Calculated properties

* CaGa2O4 (calcium gallate) (Pnma), temperature: 300: Boltzmann equation in the hybrid HSE06 mean lattice thermal conductivity in HSE06 at 300 K 6.48 W/(m K), lattice thermal conductivity in its worst direction at 300 K by the Boltzmann equation in HSE06 5.00 W/(m K), ratio of the best direction's lattice thermal conductivity to the worst's at 300 K by the Boltzmann equation in HSE06 1.64, mean width of the phonons, as a share of their frequency, in HSE06 at 300 K 2.3 %, share of the lattice thermal conductivity that is tunnelling between modes at 300 K by the Boltzmann equation in HSE06 7.00 %